Computed values

Crystal	Case	Method	Remark	Result
gaseous AlMe2(NHtBu)⁻	doublet, anion of: (tert-butylamido)dimethylaluminium	ωB97X-D3(BJ)	the ion is at best metastable	zero-point vibrational energy (ZPVE) 5.670 eV
gaseous NS⁺	singlet, cation of: nitrogen monosulfide	ωB97X-D3(BJ)	-	zero-point vibrational energy (ZPVE) 0.098 eV; ω_harm 1578 cm^-1
gaseous SnCl3(OH)⁻	doublet, anion of: trichloro(hydroxo)tin	ωB97X-D3(BJ)	-	zero-point vibrational energy (ZPVE) 0.439 eV; harmonic wavenumber of the lowest-frequency vibration 50 cm^-1; highest harmonic vibrational frequency 3870 cm^-1
gaseous GeH2Et2	name: diethylgermane	ωB97X-D3(BJ)	-	zero-point vibrational energy (ZPVE) 4.019 eV
gaseous GeMe3(NEtMe)⁺	doublet, cation of: (ethylmethylamino)trimethylgermane	ωB97X-D3(BJ)	-	zero-point vibrational energy (ZPVE) 6.033 eV
gaseous Se(NMe2)⁺	singlet, cation of: (dimethylamido)selenium	ωB97X-D3(BJ)	-	zero-point vibrational energy (ZPVE) 2.270 eV
gaseous SnMe3(NEt2)⁺	doublet, cation of: (diethylamido)trimethyltin	ωB97X-D3(BJ)	-	zero-point vibrational energy (ZPVE) 6.771 eV
gaseous TaCl4(NHtBu)⁺	doublet, cation of: (tert-butylamido)tetrachlorotantalum	ωB97X-D3(BJ)	the ion is at best metastable	zero-point vibrational energy (ZPVE) 3.908 eV
gaseous Rh(O)H⁻	doublet, anion of: hydridooxorhodium	ωB97X-D3(BJ)	a ground state's spin is unsure	zero-point vibrational energy (ZPVE) 0.206 eV
gaseous SiN	name: silicon mononitride	ωB97X-D3(BJ)	-	zero-point vibrational energy (ZPVE) 0.035 eV; ω_harm 567 cm^-1
gaseous Rh(thd)(CO)2⁻	doublet, anion of: dicarbonyl(2,2,6,6-tetramethyl-3,5-heptanedionato)rhodium	ωB97X-D3(BJ)	-	zero-point vibrational energy (ZPVE) 8.095 eV
gaseous Mo(C4H6)⁻	sextet, anion of: (butadiene)molybdenum	ωB97X-D3(BJ)	a ground state's spin is unsure	zero-point vibrational energy (ZPVE) 2.299 eV